Calculated properties

SnCd3Te4 in I-42m | PBEsol | direction-averaged hole mass mh (harmonic mean) 0.587 m0
Zn4SeTe3 in R3m | PBEsol | direction-averaged hole mass mh (harmonic mean) 0.187 m0 | Voigt–Reuss–Hill shear modulus 24.86 GPa | Young's modulus (Voigt–Reuss–Hill average) 64.50 GPa | C11 91.36 GPa | C12 36.03 GPa
Ag2ZrF6 in P-31m | LDA (remark: doubtful) | direction-averaged hole mass mh (harmonic mean) 8.444 m0
Ba6S5Te in C2/m | PBEsol | direction-averaged hole mass mh (harmonic mean) 0.654 m0 | Voigt–Reuss–Hill shear modulus 23.96 GPa | Young's modulus (Voigt–Reuss–Hill average) 60.57 GPa | Poisson's ratio νH in the Hill approximation 0.264 | longitudinal sound speed in the polycrystalline material 4.025 km/s
Ba2SeH2 in I4/mmm | r2SCAN (remark: doubtful) | direction-averaged hole mass mh (harmonic mean) 2.413 m0
Rb2NaP in P63/mmc | HLE17 | direction-averaged hole mass mh (harmonic mean) 1.287 m0
YHTe2 in P21/m | r2SCAN+D3(BJ) | direction-averaged hole mass mh (harmonic mean) 0.376 m0 | highest Γ-point phonon frequency of the simulation cell 2101 cm-1
HfV2WO10 in P4 | r2SCAN+rVV10 (remark: doubtful) | direction-averaged hole mass mh (harmonic mean) 0.583 m0
Ca2C3 in C2/m | r2SCAN | direction-averaged hole mass mh (harmonic mean) 0.892 m0
NaSrP in F-43m | PBEsol+D3 (remark: doubtful) | direction-averaged hole mass mh (harmonic mean) 1.203 m0
Na2MgZnAs2 in P-4m2 | PBEsol | direction-averaged hole mass mh (harmonic mean) 0.155 m0 | Voigt–Reuss–Hill shear modulus 23.24 GPa | Young's modulus (Voigt–Reuss–Hill average) 58.05 GPa | C11 88.54 GPa | C12 11.37 GPa
YIn2BiSeS3 in Pm | HLE17 | direction-averaged hole mass mh (harmonic mean) 0.608 m0
Ca3In3S3I2Cl in Cm | r2SCAN+rVV10 | direction-averaged hole mass mh (harmonic mean) 0.575 m0 | highest Γ-point phonon frequency of the simulation cell 260.1 cm-1 | alloy formation enthalpy from the R3m parent compounds CaInSCl and CaInSI 1.263 meV per atom
PbCu2O2 in I41/amd | r2SCAN+rVV10 (remark: doubtful) | direction-averaged hole mass mh (harmonic mean) 0.951 m0
BaPb3S4 in Cmmm | GLLB-SC (remark: doubtful) | direction-averaged hole mass mh (harmonic mean) 0.211 m0
Cs2ZnF4 in I4/mmm | TASK (remark: doubtful) | direction-averaged hole mass mh (harmonic mean) 4.815 m0
NaMgAsO4 in I-4 | WC (remark: doubtful) | direction-averaged hole mass mh (harmonic mean) 7.672 m0
NbV3O10 in P1 | LDA (remark: doubtful) | direction-averaged hole mass mh (harmonic mean) 6.404 m0
SnCO2Cl in C2/m | r2SCAN+rVV10 | direction-averaged hole mass mh (harmonic mean) 1.018 m0
ordered RbIBr0.5Cl0.5 in P-1, SL with (m, n) = (2, 2) | r2SCAN (remark: doubtful) | direction-averaged hole mass mh (harmonic mean) 2.369 m0
PbAg2S2 in P-3m1 | TASK | direction-averaged hole mass mh (harmonic mean) 0.921 m0
ordered CuIn0.5Ga0.5O2 in P2/m | PBEsol (remark: doubtful) | direction-averaged hole mass mh (harmonic mean) 1.144 m0
SrCaAuSb in F-43m | N12 (remark: doubtful: the gap is so narrow that the bands may be inverted) | direction-averaged hole mass mh (harmonic mean) 0.093 m0
BaO4I2 in Ccce | r2SCAN+D3(BJ)-ATM | direction-averaged hole mass mh (harmonic mean) 1.172 m0 | highest Γ-point phonon frequency of the simulation cell 734.9 cm-1